Simulation summary

TiCo4Cu3 [I4/mmm] (on the lattice of TiCo4Al3) was studied in GGA-PBEsol, where its nearest-neighbor distance averaged over all atoms equals 2.445 Å and its average nearest-neighbor distance at the 8-coordinate Cu site equals 2.462 Å.
WAl [Pmma, no. 51] (on the lattice of WIr) was studied in r²SCAN, where its nearest-neighbor distance averaged over all atoms equals 2.665 Å and its average nearest-neighbor distance at the 12-coordinate Al site equals 2.763 Å.
Within r²SCAN, BaLa2Pt [R3m, no. 160] (on the lattice of BaLa2Co) is found to have a nearest-neighbor distance averaged over all atoms of 3.190 Å and an average nearest-neighbor distance at the 6-coordinate Pt site of 2.897 Å.
Y2NiSi [Amm2, no. 38] (on the lattice of Y2IrSi) was studied in r²SCAN, where its nearest-neighbor distance averaged over all atoms equals 2.691 Å and its average nearest-neighbor distance at the 2-coordinate Ni site equals 2.397 Å.
Within r²SCAN, SnSi5 [I-4m2] (on the lattice of GeSi5) is found to have a nearest-neighbor distance averaged over all atoms of 2.343 Å and an average nearest-neighbor distance at the 4-coordinate Sn site of 2.485 Å.
Cd3Sc3Sb3SeS2 [Cm] (on the lattice of Cd3Sc3As3SeS2) was studied in HSE, where its nearest-neighbor distance averaged over all atoms equals 2.608 Å and its average nearest-neighbor distance at the 4-coordinate Sb site equals 2.815 Å.
La8AgAuAl2 [I4/mmm, no. 139] (+3% shear strain between [100] and [001]) was studied in r²SCAN, where its nearest-neighbor distance averaged over all atoms equals 3.218 Å, its minimum first-shell distance around Ag equals 3.231 Å and its longest Ag–X distance (X = first-shell neighbor) equals 3.309 Å.
RbClF [I4/mmm, no. 139] (on the lattice of KClF) was studied in HSE, where its nearest-neighbor distance averaged over all atoms equals 2.395 Å and its average nearest-neighbor distance at the 5-coordinate Rb site equals 2.719 Å.